First-principles data

With PBEsol, we obtain for trigonal Cd3Hg2ZnSe6 in #156 a modulus of rigidity (Hill average) of 15.34 GPa, a Hill-averaged Young's modulus of 41.98 GPa, an elastic stiffness coefficient c11 of 72.45 GPa, an elastic stiffness coefficient c12 of 44.46 GPa, an elastic stiffness coefficient c13 of 38.81 GPa and an elastic stiffness coefficient c33 of 90.61 GPa.

With SevenNet-l3i5 (machine-learned potential), we obtain for ScAu6Bi in P4/mmm (remark: doubtful: it relaxed to a cell whose proportions differ from the given one's by over 8%) a modulus of rigidity (Hill average) of 12.76 GPa, a Hill-averaged Young's modulus of 36.68 GPa, an elastic stiffness coefficient c11 of 107.9 GPa, an elastic stiffness coefficient c12 of 89.71 GPa, an elastic stiffness coefficient c13 of 91.32 GPa and an elastic stiffness coefficient c33 of 114.7 GPa.

Calculations on monoclinic Bi2AlS4Cl in #12 with PET-OMAD-S (machine-learned potential) yield a modulus of rigidity (Hill average) of 21.81 GPa, a Hill-averaged Young's modulus of 53.32 GPa, a Poisson's ratio (Hill) of 0.222, a longitudinal sound velocity vl (polycrystalline) of 3.272 km s⁻¹, a shear sound speed (polycrystalline) of 1.955 km s⁻¹ and a Debye temperature (elastic) of 229.4 K.

With SevenNet-l3i5 (machine-learned potential), we obtain for tetragonal CaPb2Te3 in #139 a modulus of rigidity (Hill average) of 19.16 GPa, a Hill-averaged Young's modulus of 48.39 GPa, an elastic stiffness coefficient c11 of 59.90 GPa, an elastic stiffness coefficient c12 of 34.44 GPa, an elastic stiffness coefficient c13 of 8.27 GPa and an elastic stiffness coefficient c33 of 84.29 GPa.

Calculations on orthorhombic NiTaMo4 in #65 with PET-OMat-S (machine-learned potential) yield a modulus of rigidity (Hill average) of 71.48 GPa, a Hill-averaged Young's modulus of 192.8 GPa, a Poisson's ratio (Hill) of 0.349, a longitudinal sound velocity vl (polycrystalline) of 5.258 km s⁻¹, a shear sound speed (polycrystalline) of 2.534 km s⁻¹ and a Debye temperature (elastic) of 340.1 K.

With MACE-MPA-0 (machine-learned potential), we obtain for monoclinic HfTi2NiSi4 in #6 a modulus of rigidity (Hill average) of 52.41 GPa, a Hill-averaged Young's modulus of 141.2 GPa, a Poisson's ratio (Hill) of 0.347, a longitudinal sound velocity vl (polycrystalline) of 5.943 km s⁻¹, a shear sound speed (polycrystalline) of 2.880 km s⁻¹ and a Debye temperature (elastic) of 394.0 K.

Calculations on Au2AlGaO4 in R-3m (on the lattice of Ag2AlGaO4) with r2SCAN yield a modulus of rigidity (Hill average) of 69.37 GPa, a Hill-averaged Young's modulus of 185.8 GPa, an elastic stiffness coefficient c11 of 309.0 GPa, an elastic stiffness coefficient c12 of 111.8 GPa and an elastic stiffness coefficient c13 of 107.6 GPa.

With Stillinger-Weber (force field), we obtain for trigonal Hg6S2SeTe3 in #156 a modulus of rigidity (Hill average) of 16.25 GPa, a Hill-averaged Young's modulus of 43.93 GPa, an elastic stiffness coefficient c11 of 69.90 GPa, an elastic stiffness coefficient c12 of 39.37 GPa, an elastic stiffness coefficient c13 of 36.73 GPa and an elastic stiffness coefficient c33 of 79.12 GPa.

Calculations on orthorhombic Ti4PtNiAl6 in #44 with EAM (force field) yield a modulus of rigidity (Hill average) of 32.13 GPa, a Hill-averaged Young's modulus of 87.26 GPa, a Poisson's ratio (Hill) of 0.358, a longitudinal sound velocity vl (polycrystalline) of 5.302 km s⁻¹, a shear sound speed (polycrystalline) of 2.493 km s⁻¹ and a Debye temperature (elastic) of 329.8 K.

With PET-OMat-S (machine-learned potential), we obtain for La4CoPdSn8 in Cm a modulus of rigidity (Hill average) of 31.49 GPa, a Hill-averaged Young's modulus of 80.67 GPa, a Poisson's ratio (Hill) of 0.281, a longitudinal sound velocity vl (polycrystalline) of 3.745 km s⁻¹, a shear sound speed (polycrystalline) of 2.068 km s⁻¹ and a Debye temperature (elastic) of 228.9 K.

Calculations on tetragonal LaCu4Sn2 in #140 (on the lattice of SrCu4Sn2) with PET-OMat-S (machine-learned potential) yield a modulus of rigidity (Hill average) of 35.29 GPa, a Hill-averaged Young's modulus of 92.30 GPa, an elastic stiffness coefficient c11 of 137.1 GPa, an elastic stiffness coefficient c12 of 31.29 GPa, an elastic stiffness coefficient c13 of 56.24 GPa and an elastic stiffness coefficient c33 of 170.8 GPa.

Calculations on monoclinic K2HgCl4 in #12 with r2SCAN yield a modulus of rigidity (Hill average) of 8.55 GPa, a Hill-averaged Young's modulus of 22.36 GPa, a Poisson's ratio (Hill) of 0.308, a longitudinal sound velocity vl (polycrystalline) of 3.000 km s⁻¹ and a shear sound speed (polycrystalline) of 1.580 km s⁻¹.

With MACE-MPA-0 (machine-learned potential), we obtain for tetragonal CoPtNiGa in #129 a modulus of rigidity (Hill average) of 65.97 GPa, a Hill-averaged Young's modulus of 176.7 GPa, an elastic stiffness coefficient c11 of 242.9 GPa, an elastic stiffness coefficient c12 of 154.4 GPa, an elastic stiffness coefficient c13 of 158.4 GPa and an elastic stiffness coefficient c33 of 219.2 GPa.

Calculations on tetragonal ordered GaP0.4As0.2Sb0.4 in #119 with PBEsol yield a modulus of rigidity (Hill average) of 39.52 GPa, a Hill-averaged Young's modulus of 98.84 GPa, an elastic stiffness coefficient c11 of 127.5 GPa, an elastic stiffness coefficient c12 of 23.67 GPa and an elastic stiffness coefficient c13 of 47.25 GPa.

Calculations on β-cristobalite-type germanium(IV) oxide in #122 with PET-MAD-S 1.6 (machine-learned potential) yield a modulus of rigidity (Hill average) of 20.20 GPa, a Hill-averaged Young's modulus of 48.97 GPa, an elastic stiffness coefficient c11 of 64.98 GPa, an elastic stiffness coefficient c12 of -9.29 GPa, an elastic stiffness coefficient c13 of 24.14 GPa and an elastic stiffness coefficient c33 of 55.16 GPa. Measurements on GeO2 (amorphous) find a Young's modulus of 43 GPa. Measurements on GeO2 (amorphous, vitreous) find a shear modulus of 18.9 GPa (77 K).

Calculations on trigonal BaPdPO6 in #149 with SevenNet-0 (machine-learned potential) yield a modulus of rigidity (Hill average) of 35.62 GPa, a Hill-averaged Young's modulus of 95.05 GPa, an elastic stiffness coefficient c11 of 181.4 GPa, an elastic stiffness coefficient c12 of 110.5 GPa, an elastic stiffness coefficient c13 of 51.64 GPa and an elastic stiffness coefficient c33 of 116.7 GPa.